crystal	case	functional	remark	molybdenum 3d5/2 electron binding energy below the Fermi level after calibration against a single experimental peak [eV]	molybdenum 3d5/2 core-electron binding energy shift (ΔCEBE) from the same level in the substrate [eV]
adsorbate-free Mo(110)	surface Mo atom (bonded to 10 Mo, and to 2 C of the adsorbate; 0.1 Å above the adsorbate-free surface's top heavy atom) beside the adsorbed product of the step aniline → NHPh* + H* (aniline dissociates at a bond to H), adsorbate coverage of 0.89 per nm²	PBEsol ΔSCF on r2SCAN+rVV10 geometries	its lab check passed, but had no case like this; the product may have lower forms	227.84	-0.05